Computed values

We ran rev-vdW-DF2 on CH3CH(CH3)NC(CH3)NC(CH3)CH3 adsorbed on CoSi(100) exposing both Co and Si atoms (remark: this method missed its lab check on binding energies) and found that its Gibbs free energy change on adsorption (harmonic) at 200 °C and 10 Pa is -1.04 eV, its Gibbs free energy change on adsorption (harmonic) at 300 °C and 10 Pa is -0.69 eV and its Gibbs free energy change on adsorption (harmonic) at 400 °C and 10 Pa is -0.35 eV. When the reaction Mo(C6H6)* + O* → Mo* + cyclo[CH(O)CHCHCHCHCH]* on Mo(111) is calculated with optB88-vdW//rev-vdW-DF2 (remark: the same calculation in rev-vdW-DF2 missed its lab check; the saddle is only one stage's, and another may be higher; DFT didn't follow the whole path), the activation barrier from reactants adsorbed at infinite separation is 1.93 eV. We ran r2SCAN on a boron substitutional on magnesium adjacent to a boron substitutional on magnesium (BMg–BMg) in rock salt magnesium oxide (charge 0, C2 symmetry, local vibrational mode: the 5th highest of 6) (remark: its lab check passed, but had no case like this; the structure may be metastable in r2SCAN; may lie within the host's longitudinal optical band) and found that its mode frequency (harmonic) is 729 cm-1 and its harmonic frequency with both ¹¹B atoms of the defect replaced by ¹⁰B is 747 cm-1. We ran transition-state theory on rev-vdW-DF2//r²SCAN+rVV10 on WF6 adsorbed on a full inhibitor layer of bis(dimethylamino)dimethylsilane (bound by SiMe2(NMe2)2 → SiC4H12N* + C2H6N*; 1.1 per nm²) on clean (100)-oriented TiN surface (1.78 nm² surface unit cell) (remark: not checked against measurements; with estimated vibrations) and found that its Arrhenius activation energy of molecular desorption at 400 °C is 2.61 eV, its log10 k_des (k_des in s⁻¹) for desorption of the intact molecule at 250 °C is -7.3, its log10 k_des (k_des in s⁻¹) for desorption of the intact molecule at 400 °C is -1.7 and its log10 k_des (k_des in s⁻¹) for desorption of the intact molecule at 550 °C is 1.9. When an aluminum substitutional on silicon adjacent to the oxygen interstitial (Al_Si–O_i) in β-silicon nitride (charge 0, spin 1/2, about C1 symmetry, nucleus: N with 2 Si at 1.73 to 1.74 Å and 1 Al at 1.84 Å, 2.33 Å from the atom with the most spin) is calculated with r²SCAN on HSE06 geometries (remark: in a test radical the isotropic part was over 25% off the all-electron value), the a_iso(¹⁴N) is 27.3 MHz and the dipolar hyperfine coupling T of ¹⁴N (A∥ = A_iso + 2T) is 19.8 MHz. We ran a collision-limit estimate on r²SCAN-D4//PBE0-D3(BJ) on the gas-phase reaction Si(NHiPr)(OMe)3 → Si(OMe)3 + NHiPr (remark: not checked against measurements) and found that its log10(k∞,max/s⁻¹) at 200 °C is -26.4, its log10(k∞,max/s⁻¹) at 300 °C is -18.2 and its log10(k∞,max/s⁻¹) at 400 °C is -12.5. When a free-standing [110] nanowire (d = 0.55 nm) of dimolybdenum nitride (Mo2N) (I41/amd) (12-atom Mo8N4 repeat unit) is calculated with PBEsol on rescaled r²SCAN geometries (remark: partly reconstructed from the ideal cut; functionals differ widely on its moments; its moments gain little, and may vanish with more k-points), the calculated electronic band gap is 0.09 eV. Experimentally, undoped Mo2N (phase not stated) has a band gap of 0 eV (a metal, no gap). We ran r²SCAN + one-dimensional multiphonon theory with HSE06 coupling on substitutional zinc (ZnSi) in diamond cubic silicon (Fd-3m) (overall spin moment 1 μB when the defect charge is -1, 0 μB when it is -2) (remark: the carrier changes its orbital on the way; this level is far from its measurements; other routes probably dominate; such values missed their lab check badly, and real capture can be far faster) and found that its direct multiphonon electron capture cross-section at 300 K, charge state -1 is 3.5e-19 cm².